Simulation summary

[DFT (r2SCAN)] orthorhombic CLiNSe (space group Pnma): formation energy per atom = -0.32 eV/atom
[r²SCAN+rVV10] cubic CrF6K2Li (space group Fm-3m): maximum magnetic moment on an individual atom = 2.38 μ_B, volume magnetization μ_0M = 0.00 T, energy by which FM order is favored over the best competing order = -1 meV per magnetic atom
[DFT (PBE)] antifluorite rubidium sulfide: formation energy per atom = -1.02 eV/atom; vs experiment: formation enthalpy = -83.2 kcal/mol (298 K)
[DFT (r2SCAN)] RbNa2Cd3As3 (space group P63/mcm): cell volume per atom = 27.8 A^3/atom
[DFT (r2SCAN)] tetragonal B12Be2Ca3Si2 (space group I4/mmm): magnetic moment = 0.00 μB per atom
[r²SCAN+U] rhombohedral Ba2FeMnO6 (space group R-3m): maximum magnetic moment on an individual atom = 3.96 μ_B, volume magnetization μ_0M = 0.36 T, energy by which FM order is favored over the best competing order = -10 meV per magnetic atom
[PBEsol+U+V (U and V by linear response)] triclinic F2FeO6S2 (space group P1): PBEsol+U+V max. site moment = 3.49 μ_B
[DFT (r2SCAN)] monoclinic ordered Cs1.5Li0.5S (space group P2_1/m): cell volume per atom = 35.3 A^3/atom
[r²SCAN+rVV10] alpha-quartz GeO2 (space group P3121): ρ_calc = 4.39 g/cc, cohesion energy = 5.05 eV/atom; vs experiment: density = 4.25 g/cm³ (hexagonal, 298 K), cohesive energy = 4.9094 eV per atom (hexagonal, 0 K)
[DFT (PBE)] tetragonal vanadium(III) phosphate (space group I-4): ρ_calc = 2.31 g/cc, energy above the lowest-energy combination of other phases = 45 meV atom⁻¹, cohesion energy = 5.72 eV/atom
[DFT (r2SCAN)] ZrNb4Be2Si (space group Fmm2), no spin: ρ_calc = 6.76 g/cc, cohesion energy = 5.80 eV/atom, electronic density of states at the Fermi level N(E_F) = 0.79 per eV per atom
[r²SCAN+rVV10] orthorhombic LiF·2H2O (space group Pna2_1): cell volume per atom = 8.5 A^3/atom
[DFT (r2SCAN)] ReGaGe (space group P4/nmm): magnetic moment = 0.00 μB per atom
[r²SCAN+U] monoclinic Fe4NaO8V (space group C2/m): cell volume per atom = 10.8 A^3/atom
[r²SCAN+rVV10] orthorhombic Ag2GeK2S4 (space group Fddd): ρ_calc = 3.77 g/cc, energy above the lowest-energy combination of other phases = -12 meV atom⁻¹, cohesion energy = 3.52 eV/atom
[DFT (r2SCAN)] tetragonal Li5O5Ta (space group I-4): ρ_calc = 4.99 g/cc, energy above the lowest-energy combination of other phases = 53 meV atom⁻¹, cohesion energy = 5.21 eV/atom